{"compound": "AlSb", "space_group": "Cmcm", "system": "-1.5% [010] uniaxial strain", "method": "PBEsol", "lowest optical phonon at the zone centre (negative if imaginary) [cm⁻¹]": 64.39}
{"compound": "AlAg", "space_group": "R-3m", "method": "AM05", "remark": "doubtful", "mean Fermi velocity [10⁵ m/s]": 9.413}
{"compound": "Zn2TeS", "space_group": "P4/mmm", "method": "LDA", "volume [Å³/atom]": 19}
{"compound": "Ga4TeSe3", "space_group": "P3m1", "system": "-2% biaxial strain in the (0001) plane", "method": "PET-MAD-S 1.6+D3(BJ) (machine-learned potential)", "lowest optical phonon at the zone centre (negative if imaginary) [cm⁻¹]": 18.15}
{"compound": "VTiHf2N4", "space_group": "P4mm", "system": "at a pressure of 4 GPa", "method": "r2SCAN", "change in volume [%]": -1.414}
{"compound": "AgLiClBr", "space_group": "P4/mmm", "system": "under biaxial strain of +1.2% in the (100) plane", "method": "PBE0@PBE", "calculated smallest direct gap [eV]": 5.031}
{"compound": "defect chalcopyrite Ga2ZnS4", "observed": "density = 3.7 g/cm³, a = 5.274, c = 10.44 Å (defect chalcopyrite, 298 K, structure assignment uncertain)", "method": "PBEsol", "density [g/cm³]": 3.880, "lattice constant a [Å]": 5.255, "lattice constant c [Å]": 10.32, "mean distance from the S site to its 3 nearest neighbours [Å]": 2.299}
{"compound": "B3 AgBr", "observed": "AgBr (Fm-3m): Debye temperature = 150 K", "method": "PBEsol", "elastic Debye temperature [K]": 94.66}
{"compound": "HfZrC2", "space_group": "R-3m", "method": "rev-vdW-DF2", "density of states within about 0.2 eV of the Fermi level [states/eV per atom]": 0.141}
{"compound": "TeMoO6", "system": "sheet, +1.5% biaxial strain in its plane", "method": "PBEsol", "remark": "doubtful", "electron affinity [eV]": 7.6}
{"compound": "TiHf3O8", "space_group": "Cmmm", "method": "SCAN", "calculated band gap [eV]": 2.1}
{"compound": "Au2Cu2In3Sn", "space_group": "Pmm2", "system": "+1% biaxial strain in the (001) plane, other dimensions held", "method": "r2SCAN", "density of states within about 0.2 eV of the Fermi level [states/eV per atom]": 0.314, "energy relative to the unstrained cell [meV/atom]": 2.011, "mean in-plane stress, positive in tension [GPa]": 1.618}
{"compound": "FeNi", "space_group": "C2/m", "system": "under biaxial strain of -1.5% in the (001) plane", "method": "PBEsol", "longest distance from Fe to its first shell of neighbours [Å]": 2.525, "strain normal to the (001) plane [%]": 1.435}
{"compound": "K3TaNb2O9", "space_group": "P4/mmm", "method": "r2SCAN", "volume [Å³/atom]": 13}
{"compound": "InScN2", "space_group": "I41/amd", "method": "PET-MAD-S 1.6+D3(BJ) (machine-learned potential)", "lowest optical phonon at the zone centre (negative if imaginary) [cm⁻¹]": 152.1}
{"compound": "epsilon-InSe", "space_group": "P-6m2", "method": "LDA", "remark": "doubtful: it includes the strain energy of another functional's geometry", "energy relative to the C2/m structure [meV/atom]": -0.07}